Computed values

Compound; Space group; Case; observed; Method; Remark; Result
CsPrS2; R-3m; Pr on Cs's site, in the growth that favours it most; -; r2SCAN+rVV10 with HSE06 band edges; further charges may be stable; "defect formation energy at the valence band maximum (q = +2) -3.18 eV; defect formation energy at the valence band maximum (q = +1) -0.67 eV"
PdBaF5; C2/c; (100) surface, F-terminated, with F and BaPdF beneath; -; r²SCAN; -; local magnetic moment of the topmost Pd atoms 0.46 μB
Pb2NbO8Se2Cl; P2_1; (10-2) surface, terminated by O (out of OSe), with Se (out of OSe) and O beneath; -; r²SCAN; -; displacement of surface oxygen atoms away from the middle of the slab 0.12 Å
ZnTe; P63mc; -; -; r2SCAN+rVV10 with HSE06 band edges; -; "p-type Fermi-level pinning energy relative to the valence band maximum -0.61 eV; n-type doping limit (E_CBM − EF) 0.55 eV"
MoDyO4Cl; C2/m; antisite O on the Cl sublattice; -; r2SCAN with HSE06 band edges; 4f levels left out; "(+1/0) charge transition level above the VBM 1.70 eV; (+1/0) charge transition level below the CBM 2.10 eV; (0/-1) charge transition level above the VBM 1.93 eV; (0/-1) charge transition level below the CBM 1.87 eV"
orthorhombic-I ZrO2; Pbca; -; ZrO2 (baddeleyite, P21/c): formation enthalpy -1100.6 kJ/mol, or -3.8023 eV/atom; r²SCAN; -; E_form -3.73 eV per atom
FeSbSe; P2_1/c; H at an interstitial site; -; r2SCAN with HSE06 band edges; -; "number of unpaired electrons (q = +1) 0.00; number of unpaired electrons (q = 0) 1"
BeCd3S4; P-43m; N-on-S substitution; -; r2SCAN with HSE06 band edges; further charges may be stable; "number of unpaired electrons (q = +3) 2; number of unpaired electrons (q = +2) 1; number of unpaired electrons (q = 0) 1; number of unpaired electrons (q = -1) 0.00"
tetragonal ZnF2; -; S-on-F substitution; -; r2SCAN with HSE06 band edges; further charges may be stable; emission FWHM at 300 K for hole capture in charge state -1 0.73 eV
sulvanite-type NbCu3S4; -; S vacancy; -; HSE; -; "(+1/0) charge transition level above the VBM 1.05 eV; (+1/0) charge transition level below the CBM 1.58 eV; (0/-1) charge transition level above the VBM 2.52 eV; (0/-1) charge transition level below the CBM 0.11 eV"
W2InAgO8; P2/c; (010) surface, terminated by 4 O, with AgIn beneath, from the bulk band edges; -; r²SCAN; -; ionization energy 6.28 eV
MgNbRu2; P4/mmm; (100) surface, ending in half a plane of Ru over MgNb; -; r²SCAN; -; displacement of surface ruthenium atoms away from the middle of the slab -0.29 Å